First-principles data

compound & space group & method & remark & result & measured \\
\hline
YGa2Al3N6 & Cm & DFT-LDA & doubtful & m$_h$* (harmonic average over directions) 2.264 m0 & - \\
Al$_2$CoNi & R3m & r²SCAN & - & mean Fermi velocity ⟨v$_F$⟩ 3.007 10⁵ m/s; spin polarization near E$_F$ -45.13 %; largest on-site spin moment 1.698 Bohr magnetons & - \\
Tl$_2$Pt$_{10}$AsP & Pmmm & GGA-PBEsol & - & average volume per atom 16 Å3/atom & - \\
Au3Ag3Sn2 & Pmm2 & MACE-MPA-0 (machine-learned potential) & without LO-TO splitting & highest optical phonon frequency at Γ 128 cm^-1 & - \\
K2HgSnI6 & P4/mmm & GGA-PBEsol & - & DOS near E$_F$ (about ±0.2 eV) 0.145 states/eV per atom & - \\
PbTiCa$_2$O$_6$ & Fm-3m & LAK & - & CBM effective mass 0.37 m0 & - \\
Zr$_2$NCl & P-6m2 & r²SCAN & doubtful: it includes the strain energy of another functional's geometry & formation enthalpy -1.3 eV per atom & - \\
FeNi & R-3m & GGA-PBEsol & - & net spin moment 1.5 μ_B/atom & Fe0.5Ni0.5 (alloy, Fm-3m): saturation moment per atom 1.56 μB (single crystal, 300 K, disordered, volume magnetization) \\